Computed values

r2SCAN meta-GGA predicts that chlorine hopping between interstitial positions in 4H-SiC (path: the lowest for long-range travel within one plane, charge -1) (remark: a rival form or path lies close; not checked against measurements) has a migration barrier at a hydrostatic volume change of -1.5% of 1.304 eV, a migration barrier at a hydrostatic volume change of +1.5% of 1.247 eV, a migration barrier at -2% biaxial strain in the (001) plane of 1.259 eV, a migration barrier at +2% biaxial strain in the (001) plane of 1.273 eV, a migration barrier at -1% strain under uniaxial stress along [100] in the most favourable orientation of 1.392 eV and a migration barrier at +1% strain under uniaxial stress along [100] in the most favourable orientation of 1.343 eV.